Task: estimate the DFT-r2SCAN result for TaCuZnGa [Pmmm].
Answer: bulk elastic modulus 160 GPa

Q: What does DFT-r2SCAN give for InCu2TeS2 [Cc]?
A: The bulk elastic modulus is 68 GPa.

Task: estimate the DFT-r2SCAN result for Sc5Si2S2 [Cmce].
Answer: bulk elastic modulus 94 GPa

Task: estimate the DFT-r2SCAN result for PdSe [R3m].
Answer: bulk elastic modulus 102 GPa

Q: What does DFT-r2SCAN give for Al4GaAg5Ba2 [Amm2]?
A: The bulk elastic modulus is 61 GPa.

Q: What does DFT-r2SCAN give for In5Pt2Sr [Immm]?
A: The bulk elastic modulus is 73 GPa.

Q: What does DFT-r2SCAN give for NaCuHfSe3 [Pnma]?
A: The bulk elastic modulus is 39 GPa.

Q: What does DFT-r2SCAN give for AlGa4Mn [I4/mcm]?
A: The bulk elastic modulus is 71 GPa.

Task: estimate the DFT-r2SCAN result for Sn4La3Sr3 [Amm2].
Answer: bulk elastic modulus 42 GPa

Task: estimate the DFT-r2SCAN result for In4Zr3Sc [P4/mmm].
Answer: bulk elastic modulus 93 GPa

Q: What does r2SCAN+rVV10 give for Y5Se6 [C2/m]?
A: The bulk elastic modulus is 68 GPa.

Q: What does DFT-r2SCAN give for Pt2NbAl [P63/mmc]?
A: The bulk elastic modulus is 221 GPa.

Q: What does DFT-r2SCAN give for TlPO3 [P21/c]?
A: The bulk elastic modulus is 29 GPa.

Task: estimate the DFT-r2SCAN result for V2Te2O9 [Fdd2].
Answer: bulk elastic modulus 40 GPa

Task: estimate the DFT-r2SCAN result for In3AgRh2La3 [P-62m].
Answer: bulk elastic modulus 81 GPa

Q: What does DFT-r2SCAN give for PtV3C [Pm-3m]?
A: The bulk elastic modulus is 225 GPa.

Q: What does r2SCAN+rVV10 give for SbTeI [C2/m]?
A: The bulk elastic modulus is 20 GPa.

Q: What does r2SCAN+U+rVV10 give for MnTlCl3 [Pnma]?
A: The bulk elastic modulus is 30 GPa.

Q: What does DFT-r2SCAN give for Au3NiMg4 [P4/mmm]?
A: The bulk elastic modulus is 94 GPa.

Task: estimate the DFT-r2SCAN result for VAg5S4Cl2 [Amm2].
Answer: bulk elastic modulus 52 GPa

Task: estimate the DFT-r2SCAN result for Ni4LaSi [Cmmm].
Answer: bulk elastic modulus 148 GPa

Task: estimate the r2SCAN+rVV10 result for C6H16ClN [P31c].
Answer: bulk elastic modulus 13 GPa

Task: estimate the DFT-r2SCAN result for Sr2AgWO6 [C2/m].
Answer: bulk elastic modulus 112 GPa

Q: What does DFT-r2SCAN give for AgAl3B4O12 [R32]?
A: The bulk elastic modulus is 179 GPa.

Task: estimate the r2SCAN+U+rVV10 result for MnGa2Cl8 [Pc].
Answer: bulk elastic modulus 15 GPa

Q: What does DFT-r2SCAN give for MgRh2Ga [P4/mmm]?
A: The bulk elastic modulus is 162 GPa.

Task: estimate the DFT-r2SCAN result for Pd5TiSc4 [P4/mmm].
Answer: bulk elastic modulus 126 GPa

Q: What does DFT-r2SCAN give for Nb5V2 [I4/mmm]?
A: The bulk elastic modulus is 146 GPa.

Q: What does DFT-r2SCAN give for Al5Gd3O12 garnet?
A: The bulk elastic modulus is 185 GPa.

Q: What does DFT-r2SCAN give for La2Pd3CuGe4 [P-4m2]?
A: The bulk elastic modulus is 113 GPa.

Q: What does DFT-r2SCAN give for Sc3Pt4 [R-3]?
A: The bulk elastic modulus is 146 GPa.

Q: What does DFT-r2SCAN give for NiZrSi [Pnma]?
A: The bulk elastic modulus is 173 GPa.